Simulation summary

At the HSE06 ΔSCF on r²SCAN geometries level, a defect pair of boron on a lattice site and sulfur on a lattice site in diamond (C) (charge -1, atom: C with 3 C at 1.53 to 1.54 Å and 1 B at 1.55 Å, 1.5 Å from the defect) (remark: such values missed their lab check; one k-point can split like atoms by about 0.3 eV) shows a core-level C 1s binding-energy shift (relative to the perfect crystal) of -2.02 eV. According to HSE06 ΔSCF on r²SCAN+rVV10 geometries, a C atom (bonded to 2 H, C and In) of intact adsorbed (3-dimethylaminopropyl)dimethylindium on InGaZnO$_{4}$ (amorphous, 6.9 surface OH per nm²) (coverage 0.86 per nm²) (remark: not checked against measurements; one small patch, and a learned potential made the glass; the surface is metastable, as it has a lower form; partly dissociated, with a bond stretched by over 18%; a bond of the surface opens) has a core-level C 1s binding-energy shift (relative to C bonded to 2 H, C and In in gaseous InMe2(dmp)) of -0.49 eV. At the r²SCAN ΔSCF on r²SCAN+rVV10 geometries level, a C atom (bonded to 3 H and C) of intact adsorbed RuCpEt(CO)2 on bare TiN(100) (coverage 0.86 per nm²) (remark: not checked against measurements; the hole is probably overscreened in this small cell) shows a core-level C 1s binding-energy shift (relative to C bonded to 3 H and C in gaseous RuCpEt(CO)2, after adding the adsorbate-free surface's work function) of -1.87 eV and a final-state (screening) part of the C 1s shift (relative to C bonded to 3 H and C in gaseous RuCpEt(CO)2, after adding the adsorbate-free surface's work function) of -1.62 eV. According to r²SCAN ΔSCF on r²SCAN+rVV10 geometries, a C atom (in C8H13Pt; bonded to H, 2 C and Pt; one of 4 alike) of the adsorbed product of the step Pt(MeCp)Me3 → Pt(MeCp)Me2* + Me* on bare Rh(111) (coverage 1.01 per nm²) (remark: not checked against measurements; the product may have lower forms; a charge-transfer final state, so the main line may lie higher) has a core-level C 1s binding-energy shift (relative to C bonded to H, 2 C and Pt in gaseous Pt(MeCp)Me3, C-C 1.43 Å, C-Pt 2.33 Å, after adding the adsorbate-free surface's work function) of -0.63 eV and a final-state (screening) part of the C 1s shift (relative to C bonded to H, 2 C and Pt in gaseous Pt(MeCp)Me3, C-C 1.43 Å, C-Pt 2.33 Å, after adding the adsorbate-free surface's work function) of -2.06 eV. According to r²SCAN ΔSCF on r²SCAN+rVV10 geometries, a C atom (in a molecule with no bond to the surface; bonded to H, 2 C and Hf; one of 8 alike) of intact adsorbed Hf(MeCp)2Me(OMe) on SiO$_{2}$ (amorphous, 4.1 surface OH per nm²) (coverage 0.69 per nm²) (remark: not checked against measurements; one small patch, and a learned potential made the glass; the surface is metastable, as it has a lower form) has a core-level C 1s binding-energy shift (relative to C bonded to H, 2 C and Hf in gaseous Hf(MeCp)2Me(OMe), a mean over 8 such atoms) of 0.21 eV, an initial-state part of the C 1s shift (relative to C bonded to H, 2 C and Hf in gaseous Hf(MeCp)2Me(OMe), a mean over 8 such atoms) of 0.85 eV and a final-state (screening) part of the C 1s shift (relative to C bonded to H, 2 C and Hf in gaseous Hf(MeCp)2Me(OMe), a mean over 8 such atoms) of -0.64 eV. According to r²SCAN ΔSCF on r²SCAN+rVV10 geometries, a C atom (in C2H6Al; bonded to 3 H and Al; one of 2 alike) of the adsorbed product of the step AlHMe2 → AlMe2* + H* on clean Al(111) (coverage 0.91 per nm²) (remark: not checked against measurements; the product may have lower forms) has a core-level C 1s binding-energy shift (relative to C bonded to 3 H and Al in gaseous AlHMe2, after adding the adsorbate-free surface's work function) of -2.27 eV, an initial-state part of the C 1s shift (relative to C bonded to 3 H and Al in gaseous AlHMe2, after adding the adsorbate-free surface's work function) of 0.05 eV and a final-state (screening) part of the C 1s shift (relative to C bonded to 3 H and Al in gaseous AlHMe2, after adding the adsorbate-free surface's work function) of -2.32 eV. At the r²SCAN ΔSCF on r²SCAN+rVV10 geometries level, a C atom (bonded to 3 H and N; one of 3 alike) of intact adsorbed AlH3(NMe3) on hydroxylated α-Al$_{2}$O$_{3}$ (0001) facet with bridge-bonded OH at a surface concentration of 15.3/nm² (coverage 0.73 per nm²) (remark: not checked against measurements) shows a core-level C 1s binding-energy shift (relative to C bonded to 3 H and N in gaseous AlH3(NMe3)) of -1.26 eV, an initial-state part of the C 1s shift (relative to C bonded to 3 H and N in gaseous AlH3(NMe3)) of -0.59 eV and a final-state (screening) part of the C 1s shift (relative to C bonded to 3 H and N in gaseous AlH3(NMe3)) of -0.67 eV. According to r²SCAN ΔSCF on r²SCAN+rVV10 geometries, a C atom (in C4F6; bonded to 2 F and C, and to Si of the surface) of reacted hexafluorobutadiene (inserted into a surface Ge-Si bond) on Si$_{0.5}$Ge$_{0.5}$(100) with OH and H coadsorbed at the Si and Ge sites, respectively, of every dimer, on alternate sides of the row (coverage 0.82 per nm²) (remark: not checked against measurements; one random arrangement of the alloy; other products may be lower) has a core-level C 1s binding-energy shift (relative to C bonded to 2 F and C in gaseous C4F6) of -2.99 eV, an initial-state part of the C 1s shift (relative to C bonded to 2 F and C in gaseous C4F6) of -0.99 eV and a final-state (screening) part of the C 1s shift (relative to C bonded to 2 F and C in gaseous C4F6) of -2.00 eV. According to r²SCAN ΔSCF on r²SCAN+rVV10 geometries, a C atom (bonded to 3 H and C; one of 8 alike) of intact adsorbed Ti(OiPr)4 on bare NiSi(010), in the setting Pnma, whose b is the shortest axis (coverage 0.44 per nm²) (remark: not checked against measurements; the thin slab distorts; the surface is metastable, as it has a lower form; partly dissociated, with a bond stretched by over 18%) has a core-level C 1s binding-energy shift (relative to C bonded to 3 H and C in gaseous Ti(OiPr)4, after adding the adsorbate-free surface's work function) of -0.13 eV, an initial-state part of the C 1s shift (relative to C bonded to 3 H and C in gaseous Ti(OiPr)4, after adding the adsorbate-free surface's work function) of 1.41 eV and a final-state (screening) part of the C 1s shift (relative to C bonded to 3 H and C in gaseous Ti(OiPr)4, after adding the adsorbate-free surface's work function) of -1.54 eV. According to RPBE ΔSCF on r²SCAN+rVV10 geometries, a C atom (bonded to 3 H and N; one of 6 alike) of intact adsorbed SiH(NMe2)3 on bare (110) face of RuAl (coverage 1.00 per nm²) (remark: not checked against measurements; at best metastable, as a reacted form is lower; the hole is probably overscreened in this small cell) has a core-level C 1s binding-energy shift (relative to C bonded to 3 H and N in gaseous SiH(NMe2)3, after adding the adsorbate-free surface's work function) of -0.48 eV. According to r²SCAN ΔSCF on r²SCAN+rVV10 geometries, a C atom (in C6H18HfN3; bonded to 3 H and N; C-N 1.47 Å; one of 5 alike) of the adsorbed product of the step Hf(NMe2)4 → Hf(NMe2)3* + NMe2* on bare Ir(111) (coverage 0.98 per nm²) (remark: not checked against measurements; the product may have lower forms) has a core-level C 1s binding-energy shift (relative to C bonded to 3 H and N in gaseous Hf(NMe2)4, a mean over 8 such atoms, after adding the adsorbate-free surface's work function) of -0.06 eV, an initial-state part of the C 1s shift (relative to C bonded to 3 H and N in gaseous Hf(NMe2)4, a mean over 8 such atoms, after adding the adsorbate-free surface's work function) of 2.27 eV and a final-state (screening) part of the C 1s shift (relative to C bonded to 3 H and N in gaseous Hf(NMe2)4, a mean over 8 such atoms, after adding the adsorbate-free surface's work function) of -2.33 eV. According to PBEsol ΔSCF on r²SCAN+rVV10 geometries, a C atom (bonded to 3 H and Al; one of 2 alike) of intact adsorbed AlMe2(OiPr) on OH-terminated 4H-SiC(0001) (one OH per surface Si atom) (coverage 1.02 per nm²) (remark: not checked against measurements; an idealized termination) has a core-level C 1s binding-energy shift (relative to C bonded to 3 H and Al in gaseous AlMe2(OiPr)) of -1.78 eV. At the r²SCAN ΔSCF on r²SCAN+rVV10 geometries level, a C atom (bonded to 2 H and 2 F) of intact adsorbed CH2F2 on hydroxylated monoclinic HfO2(-111), with 2.3 terminal OH and 2.3 bridging OH per nm² (coverage 0.76 per nm²) (remark: not checked against measurements; less sure, as electrons probably drifted into a level that the hole pulls down) shows a core-level C 1s binding-energy shift (relative to C bonded to 2 H and 2 F in gaseous CH2F2) of -1.16 eV and a final-state (screening) part of the C 1s shift (relative to C bonded to 2 H and 2 F in gaseous CH2F2) of -1.52 eV. According to PBEsol ΔSCF on r²SCAN+rVV10 geometries, a C atom (bonded to 2 C and 2 Co) of intact adsorbed dicobalt hexacarbonyl tert-butylacetylene on clean Ru(0001) (coverage 0.63 per nm²) (remark: not checked against measurements; partly dissociated, with a bond stretched by over 18%) has a core-level C 1s binding-energy shift (relative to C bonded to 2 C and 2 Co in gaseous CCTBA, after adding the adsorbate-free surface's work function) of -1.85 eV. According to HSE06 ΔSCF, a C atom (bonded to 4 Si at 1.91 to 1.94 Å; 3.1 Å from the defect's centre; 0.5 Å into the 4H-SiC from the interface at the C face (000-1) of 4H-SiC) at a C dangling bond (backed by three Si) with N in place of the C (charge 0; 0.9 Å into the 4H-SiC from the interface at the C face (000-1) of 4H-SiC) in a stack of SiO$_{2}$ on the basal planes of 4H-SiC (remark: atoms' shifts narrowly missed their lab check; one small model of the interface) has a core-level C 1s binding-energy shift (relative to the mean line inside the 4H-SiC without the defect) of 0.69 eV. According to PBEsol ΔSCF on r²SCAN+rVV10 geometries, a C atom (in C2H5Al; bonded to 2 H, C and Al) of the adsorbed product of the step O-H* + O-AlEt2* → (O)2AlEt* + C2H6 (earlier: AlEt3 monomer binds at O-H and loses Et as C2H6) on hydroxyl-covered hexagonal La$_{2}$O$_{3}$(0001) bearing 10.0 OH groups per square nanometer (coverage 0.83 per nm²) (remark: not checked against measurements; one of several forms of this termination; the surface is metastable, as it has a lower form; the product may have lower forms; a little less sure, as it converged slowly) has a core-level C 1s binding-energy shift (relative to C bonded to 2 H, C and Al in gaseous AlEt3) of -2.10 eV. At the r²SCAN ΔSCF on r²SCAN+rVV10 geometries level, a C atom (in C4H12NSi; bonded to 3 H and N; one of 2 alike) of reacted SiMe3(NMe2) (split into C4H12NSi (on Ta), CH2 (on Ta) and H (on Ta)) on bare θ-TaN(0001), ending in Ta (coverage 1.12 per nm²) (remark: not checked against measurements; the surface is metastable, as it has a lower form; other products may be lower) shows a core-level C 1s binding-energy shift (relative to C bonded to 3 H and N in gaseous SiMe3(NMe2), after adding the adsorbate-free surface's work function) of -0.39 eV, an initial-state part of the C 1s shift (relative to C bonded to 3 H and N in gaseous SiMe3(NMe2), after adding the adsorbate-free surface's work function) of 1.82 eV and a final-state (screening) part of the C 1s shift (relative to C bonded to 3 H and N in gaseous SiMe3(NMe2), after adding the adsorbate-free surface's work function) of -2.21 eV. At the r²SCAN ΔSCF on r²SCAN+rVV10 geometries level, a C atom (in a molecule with no bond to the surface; bonded to 3 H and C; one of 9 alike) of intact adsorbed Ta(NtBu)(NEt2)3 on β-Si3N4(0001) with 6.0 NH2 and 6.0 NH per nm² (coverage 0.67 per nm²) (remark: not checked against measurements) shows a core-level C 1s binding-energy shift (relative to C bonded to 3 H and C in gaseous Ta(NtBu)(NEt2)3, a mean over 9 such atoms) of -0.79 eV, an initial-state part of the C 1s shift (relative to C bonded to 3 H and C in gaseous Ta(NtBu)(NEt2)3, a mean over 9 such atoms) of 0.06 eV and a final-state (screening) part of the C 1s shift (relative to C bonded to 3 H and C in gaseous Ta(NtBu)(NEt2)3, a mean over 9 such atoms) of -0.85 eV. According to PBEsol ΔSCF on r²SCAN+rVV10 geometries, a C atom (in C6H18N3Zr; bonded to 3 H and N; one of 6 alike) of the adsorbed product of the step O-H* + Zr(NMe2)4 → O-Zr(NMe2)3* + HNMe2 on hydroxylated wurtzite ZnO(10-10), with 3.0 terminal OH, 3.0 bridging OH and 3.0 H2O per nm² (coverage 0.75 per nm²) (remark: not checked against measurements; the product may have lower forms) has a core-level C 1s binding-energy shift (relative to C bonded to 3 H and N in gaseous Zr(NMe2)4, a mean over 8 such atoms) of -0.99 eV. At the PBEsol ΔSCF on r²SCAN+rVV10 geometries level, a C atom (bonded to O and 2 C, and to P of the surface) of intact adsorbed hexafluoroacetylacetone (enol) on bare (110) face of InP (coverage 0.68 per nm²) (remark: not checked against measurements) shows a core-level C 1s binding-energy shift (relative to C bonded to O and 2 C in gaseous Hhfac, 1.31, 1.36 and 1.52 Å from its heavy neighbours) of -2.47 eV. At the r²SCAN ΔSCF on r²SCAN+rVV10 geometries level, a C atom (in C2H7NOZr; bonded to 3 H and N; one of 2 alike) of the adsorbed product of the step (O)2Zr(NMe2)2* + H2O → (O)2Zr(NMe2)(OH)* + HNMe2 (earlier: Zr(NMe2)4 binds at O-H and loses NMe2 as HNMe2, then the grafted group loses NMe2 as HNMe2 to another O-H) on hydroxylated monoclinic ZrO2(-111), with 4.5 bridging OH per nm² (coverage 0.75 per nm²) (remark: not checked against measurements; the product may have lower forms) shows a core-level C 1s binding-energy shift (relative to C bonded to 3 H and N in gaseous Zr(NMe2)4, a mean over 8 such atoms) of -1.18 eV, an initial-state part of the C 1s shift (relative to C bonded to 3 H and N in gaseous Zr(NMe2)4, a mean over 8 such atoms) of -0.15 eV and a final-state (screening) part of the C 1s shift (relative to C bonded to 3 H and N in gaseous Zr(NMe2)4, a mean over 8 such atoms) of -1.03 eV. According to r²SCAN ΔSCF on r²SCAN+rVV10 geometries, a C atom (bonded to O and 2 C, and to Pt of the surface; C-O 1.34 Å, C-C 1.43 to 1.53 Å, C-surface Pt 2.24 Å) of intact adsorbed hexafluoroacetylacetone (enol) on clean Pt(111) (coverage 0.94 per nm²) (remark: not checked against measurements) has a core-level C 1s binding-energy shift (relative to C bonded to O and 2 C in gaseous Hhfac, 1.31, 1.36 and 1.52 Å from its heavy neighbours, after adding the adsorbate-free surface's work function) of -2.59 eV, an initial-state part of the C 1s shift (relative to C bonded to O and 2 C in gaseous Hhfac, 1.31, 1.36 and 1.52 Å from its heavy neighbours, after adding the adsorbate-free surface's work function) of 0.52 eV and a final-state (screening) part of the C 1s shift (relative to C bonded to O and 2 C in gaseous Hhfac, 1.31, 1.36 and 1.52 Å from its heavy neighbours, after adding the adsorbate-free surface's work function) of -3.11 eV. At the RPBE ΔSCF on r²SCAN+rVV10 geometries level, a C atom (bonded to N and 2 C, and to W of the surface; C-N 1.41 Å, C-C 1.42 to 1.45 Å, C-surface W 2.20 Å) of intact adsorbed benzotriazole on clean W(110) (coverage 0.88 per nm²) (remark: not checked against measurements) shows a core-level C 1s binding-energy shift (relative to C bonded to N and 2 C in gaseous benzotriazole, 1.38, 1.40 and 1.41 Å from its heavy neighbours, after adding the adsorbate-free surface's work function) of -0.95 eV. According to r²SCAN ΔSCF on r²SCAN+rVV10 geometries, a C atom (bonded to 3 H and Si; one of 3 alike) of intact adsorbed SiMe3(NMe2) on bare Cu2O(111) (coverage 0.81 per nm²) (remark: not checked against measurements; another termination may be more stable; the surface is metastable, as it has a lower form) has a core-level C 1s binding-energy shift (relative to C bonded to 3 H and Si in gaseous SiMe3(NMe2)) of -0.20 eV, an initial-state part of the C 1s shift (relative to C bonded to 3 H and Si in gaseous SiMe3(NMe2)) of 1.30 eV and a final-state (screening) part of the C 1s shift (relative to C bonded to 3 H and Si in gaseous SiMe3(NMe2)) of -1.50 eV.